Calculated properties

formula  space group  system  theory  remark  result
TiW4  I4/m  (100) surface, 10.6 Å film  r2SCAN meta-GGA  -  E_surf 3.6 J m⁻²
Ba3Ti2O6  I4/mmm, No. 139  (101) facet, 7.8 Å slab  HSE06 hybrid DFT  -  E_vac − EF 2.2 eV
Co3PdNi2  P-6m2, No. 187  -  DFT (PBEsol)  without LO-TO splitting  ω_max(Γ) 303 cm-1
VCo3  Pm-3m, No. 221  Pt-for-vanadium substitution (Pt_V), 1-in-8 replacement  HSE06 hybrid DFT  -  DOS near EF (about ±0.4 eV) 0.475 states/eV per atom
VSn2NbS8  P2/m, No. 10  Se-for-S substitution (Se_S) (site 2 of 4), 1-in-16 replacement  rVV10  -  DOS near EF (about ±0.4 eV) 0.326 states/eV per atom; spin polarization near EF 62.46 %; total spin moment per cell 3.773 Bohr magnetons; largest local spin magnetic moment μ_spin 1.498 Bohr magnetons
Ba2ScBiO6  R-3  N substituting for O, 1 in 18  WC  doubtful: it includes the strain energy of another functional's geometry  ΔE_sub 4.6 eV
P2S7  P-1  Sb substituting for S (site 3 of 7), 1 in 28  MGGAC  -  total spin moment per cell 1 Bohr magnetons; largest local spin magnetic moment μ_spin 0.366 Bohr magnetons
NaCaCoH6  F-43m  (110) surface, 9.8 Å film  HSE06 hybrid DFT  -  ionization potential (IP) 6.4 eV
Zn5S2SeTe2  I-4m2, No. 119  -  r2SCAN meta-GGA  -  calculated smallest direct gap 1.516 eV
Sc5TiIn6  Immm, No. 71  (001) facet, 19.9 Å slab  r2SCAN meta-GGA  -  E_vac − EF 3.8 eV
Co3IrGa4  Pmmm, No. 47  -  r2SCAN meta-GGA  -  magnetic moment per atom 0.2 μB/atom
barium trisulfide (BaS3)  P21212, No. 18  La-for-Ba substitution (La_Ba) (10-fold site), 1-in-8 replacement  r2SCAN meta-GGA  -  lattice constant a 8.386 angstrom; unit-cell parameter b 10.02 angstrom; c lattice constant 5.025 angstrom; average distance from the dopant site to its 10 nearest neighbors 3.099 angstrom; relative variation of the volume per atom -2.811 %